(011̄2) Y₂C₃N₆ surface (R3̄c, #167), terminated by N over C | DFT-r2SCAN | Δz of surface N (positive away from the slab center): -0.15 Å
(101̄1) NiAs-type VP surface, terminated by half a plane of V over P | DFT-r2SCAN | work function Φ: 4.1 eV
Sr2FeO4 (I4/mmm), neutral Sr vacancy, Sr-rich | r2SCAN+U | formation energy: 7.9 eV
PtVTe4 (C2/m) | r2SCAN+rVV10 | net magnetisation M of the isolated layer: 1.65 μB per formula unit | layer thickness between outermost atomic planes: 3.25 Å | interlayer spacing in the crystal: 6.31 Å | closest atomic contact between neighboring layers: 3.88 Å